Computed values

When an additional F atom in a-Cu50Ta50 (in one cell, at the highest saddle of the easiest endless path, with nearby atoms Cu 2.05, Ta 2.06, Cu 2.38 Å away) is calculated with r²SCAN (remark: a learned potential made the glass), the Bader effective charge of F is -0.80 e, the approximate partial atomic volume of fluorine is 13.2 Å³ and the max. host atom displacement (Cu moves most) is 1.16 Å.
We ran r²SCAN on r²SCAN+rVV10 geometries on an F atom (bonded to C; 3.6 Å above the adsorbate-free surface's top heavy atom; one of 3 alike) of intact adsorbed hexafluoroacetylacetone (enol) on clean GaAs(110) surface (adsorbed at a surface density of 0.74 × 10¹⁴ per cm²) and found that its initial-state Bader charge of F (no core hole) is -0.66 e, its final-state Bader charge of F, including the core-hole charge is 0.07 e, its increase in the adsorbate's Bader electron population with the core hole (an overestimate of the charge transfer) is 0.17 and its spread of the F 1s initial-state shifts across like atoms (highest minus lowest) is 0.15 eV.